According to r2SCAN+rVV10, Ba1 Gd2 Te4 [#62] (temperature: 300 K) has a phonon thermal conductivity along the a axis of 0.95 W m⁻¹ K⁻¹, a LTC along the b-axis of 2.3 W m⁻¹ K⁻¹ and a phonon thermal conductivity parallel to c of 1.2 W m⁻¹ K⁻¹.
According to r2SCAN+rVV10, Lu1 Rb1 Se2 [#166] (temperature: 600 K) has a phonon thermal conductivity along the a axis of 1.9 W m⁻¹ K⁻¹, a LTC along the b-axis of 1.9 W m⁻¹ K⁻¹ and a phonon thermal conductivity parallel to c of 1.2 W m⁻¹ K⁻¹.